DFT results

ωB97M-V//ωB97X-D3(BJ) predicts that the gas-phase dissociation SiF3(iPr-amd)⁻ → SiF3 + iPr-amd⁻ (iPr-amd: N,N'-diisopropylacetamidinato) (remark: not checked against measurements; the ion is at best metastable; a dipole-bound anion wouldn't show in this basis) has a ΔE_diss(0 K) of 2.91 eV.
ωB97M-V//ωB97X-D3(BJ) gives the gas-phase dissociation Cu(MeCp)2⁺ → Cu(MeCp)⁺ + MeCp (remark: not checked against measurements; a ground state's spin is unsure) a ΔE_diss(0 K) of 2.60 eV.
ωB97M-V//ωB97X-D3(BJ) predicts that the gas-phase dissociation Cu(nacnac)(SMe2)⁺ → Cu(SMe2) + nacnac⁺ (rearranged) (nacnac: N,N'-dimethyl-2,4-pentanediiminato) (remark: not checked against measurements) has a ΔE_diss(0 K) of 2.28 eV.
ωB97M-V//ωB97X-D3(BJ) gives the gas-phase dissociation CoCp(py)⁻ → Co(py) + Cp⁻ (py: pyridine) (remark: not checked against measurements; spin-contaminated) a ΔE_diss(0 K) of 2.39 eV.